1. cluster-model (Si10, H-capped, (100)-like) edge SiH(OH)-Si bond under oxidation by H₂O₂ with F⁻ in aqueous solution, nonconcerted oxidation, 3 additional explicit H₂O, 1 M preformed etchant complex: PBE0-D3(BJ)/SMD//B3LYP-D4 (remark: this method missed its lab check; the change with temperature is unreliable) log10 of the reaction rate per bond in 1/s from the Eyring equation at 80 °C with the preassociated etchant complex at 1 M 2.1
2. the aqueous cleavage of the Ge-O bond of Ge(OGeH3)2(OH)-OGeH3 (a cluster model of GeO2) by HF, 3 further explicit waters, etchant at 1 mol/L, associative path: ωB97M-V/C-PCM//B3LYP-D4 (remark: this method missed its lab check; the change with temperature is unreliable) log10 of the Eyring rate constant per bond (s⁻¹) at 80 °C and 1 M etchant 5.4
3. aqueous cleavage of the Si-N bond of Si(OPO(OH)2)(OH)2-NHSiH3 (a cluster model of nitride in phosphoric acid) by H2PO4⁻, associative pathway, 3 additional explicit waters, etchant concentration 1 mol/L: r²SCAN-D4/SMD//B3LYP-D4 (remark: this method missed its lab check; the change with temperature is unreliable; ωB97M-V's Si-N barriers are far below those from measured etch rates) log10 of the Eyring rate constant per bond (s⁻¹) at 80 °C and 1 M etchant 7.3, log10 of the Eyring rate constant per bond (s⁻¹) at 160 °C and 1 M etchant 8.3
4. the aqueous cleavage of the Si-Si bond of Si(SiH3)3-SiH3 (a cluster model of silicon) by HF2⁻ with NH4⁺, 3 further explicit waters, etchant at 1 mol/L, its parts already together, direct path with no adduct: r²SCAN-D4/SMD//B3LYP-D4 (remark: this method missed its lab check; the change with temperature is unreliable) log10 of the reaction rate per bond in 1/s from the Eyring equation at 80 °C with the preassociated etchant complex at 1 M -9.8